{"formula": "VAu3", "sg": "P4/nmm", "case": "(100) surface, 4.7 Å film", "xc": "DFT-HSE06", "work function φ [eV]": 4.52}